{"compound": "SnZrMoSe6", "space_group": "R3, rhombohedral", "method": "rVV10", "lowest optical phonon at the zone centre (negative if imaginary) [cm⁻¹]": 42.05}
{"compound": "RhW3", "space_group": "Fm-3m, cubic", "method": "HSE06", "lowest optical phonon at the zone centre (negative if imaginary) [cm⁻¹]": -119.1}
{"compound": "ScCsS2", "space_group": "P6_3/mmc, hexagonal", "system": "-1.5% axial strain in the [1-100] direction", "method": "HISS", "lowest optical phonon at the zone centre (negative if imaginary) [cm⁻¹]": 49.48}
{"compound": "KCsSe", "space_group": "R-3m, rhombohedral", "method": "PBEsol", "lowest optical phonon at the zone centre (negative if imaginary) [cm⁻¹]": 38.73, "mean electronic relative permittivity": 3.558, "long-wavelength refractive index (mean over directions)": 1.886, "birefringence (extraordinary less ordinary index)": -0.019}
{"compound": "ZnNiY2", "space_group": "Fm-3m, cubic", "method": "PET-OMat-S (machine-learned potential)", "lowest optical phonon at the zone centre (negative if imaginary) [cm⁻¹]": 60.63}
{"compound": "V2O", "space_group": "P-3m1", "method": "PET-MAD-S 1.6 (machine-learned potential)", "lowest optical phonon at the zone centre (negative if imaginary) [cm⁻¹]": -97.08}
{"compound": "ordered Hg0.75Zn0.25S0.75Te0.25", "space_group": "Pm, monoclinic", "system": "using the Cd3ZnS3Te cell parameters", "method": "PBEsol", "lowest optical phonon at the zone centre (negative if imaginary) [cm⁻¹]": 22.85}
{"compound": "HfTaAl", "space_group": "Ima2", "method": "MACE-MPA-0 (machine-learned potential)", "remark": "doubtful: it relaxed to a cell whose proportions differ from the given one's by over 8%", "lowest optical phonon at the zone centre (negative if imaginary) [cm⁻¹]": 63.20}
{"compound": "Cs2MoF5", "space_group": "P4/mmm", "system": "+1.5% biaxial strain in the (001) plane", "method": "PBEsol", "remark": "not the ground state", "lowest optical phonon at the zone centre (negative if imaginary) [cm⁻¹]": 36.68}
{"compound": "Li4HfS4", "space_group": "I-42m", "method": "r²SCAN", "lowest optical phonon at the zone centre (negative if imaginary) [cm⁻¹]": 119.8}
{"compound": "BiZnSrNa", "space_group": "F-43m, cubic", "system": "using the NaSrHgBi cell parameters", "method": "PBEsol", "lowest optical phonon at the zone centre (negative if imaginary) [cm⁻¹]": 52.14}
{"compound": "K2MgGeSe4", "space_group": "I-42m", "system": "+3.6% biaxial strain in the (110) plane", "method": "PBEsol", "lowest optical phonon at the zone centre (negative if imaginary) [cm⁻¹]": 74.15, "mean electronic relative permittivity": 5.344, "long-wavelength refractive index (mean over directions)": 2.312}
{"compound": "Lu6TeO12", "space_group": "R-3, rhombohedral", "method": "PBEsol", "lowest optical phonon at the zone centre (negative if imaginary) [cm⁻¹]": 84.42}
{"compound": "V2Sn", "space_group": "I4/mmm", "system": "+2% biaxial strain in the (100) plane, other dimensions held", "method": "PET-OMat-S (machine-learned potential)", "lowest optical phonon at the zone centre (negative if imaginary) [cm⁻¹]": 157.1}
{"compound": "ZnPdLaGe2", "space_group": "I-4m2, tetragonal", "system": "under biaxial strain of +2% in the (110) plane, other dimensions fixed", "method": "PBEsol", "lowest optical phonon at the zone centre (negative if imaginary) [cm⁻¹]": 31.55}
{"compound": "TlPN2", "space_group": "Fd-3m, cubic", "method": "rVV10", "lowest optical phonon at the zone centre (negative if imaginary) [cm⁻¹]": -211.6}
{"compound": "PbHgF6", "space_group": "R-3, rhombohedral", "method": "PET-MAD-S 1.6 (machine-learned potential)", "lowest optical phonon at the zone centre (negative if imaginary) [cm⁻¹]": 65.33}
{"compound": "Al3As2Sb", "space_group": "Imm2", "method": "PET-MAD-S 1.6 (machine-learned potential)", "lowest optical phonon at the zone centre (negative if imaginary) [cm⁻¹]": 77.52, "mean lattice thermal conductivity at 300 K [W/(m K)]": 37.71, "mean lattice thermal conductivity at 300 K with a single isotope of each element [W/(m K)]": 38.34}
{"compound": "ordered AuIn0.5Ga0.5O2", "space_group": "Pmma, orthorhombic", "method": "PBEsol", "lowest optical phonon at the zone centre (negative if imaginary) [cm⁻¹]": 39.62}
{"compound": "Na3HF2", "space_group": "Immm, orthorhombic", "system": "+1.6% strain along [001], no Poisson relaxation", "method": "PBEsol", "lowest optical phonon at the zone centre (negative if imaginary) [cm⁻¹]": 146.3, "mean electronic relative permittivity": 2.231, "long-wavelength refractive index (mean over directions)": 1.494}
{"compound": "Y2N", "space_group": "R-3m", "method": "PET-MAD-S 1.6 (machine-learned potential)", "lowest optical phonon at the zone centre (negative if imaginary) [cm⁻¹]": 29.67}
{"compound": "Sr2KAsO", "space_group": "P4/mmm, tetragonal", "method": "WC", "lowest optical phonon at the zone centre (negative if imaginary) [cm⁻¹]": 31.25}
{"compound": "GaSnCsF6", "space_group": "P1, triclinic", "method": "r²SCAN", "remark": "doubtful: this method may have relaxed the cell to another structure than the given one", "lowest optical phonon at the zone centre (negative if imaginary) [cm⁻¹]": 27.48}
{"compound": "CsIrSe2", "space_group": "R-3m", "system": "on the lattice of CsIrS2", "method": "PBEsol", "lowest optical phonon at the zone centre (negative if imaginary) [cm⁻¹]": 80.18, "mean electronic relative permittivity": 11.60, "long-wavelength refractive index (mean over directions)": 3.406}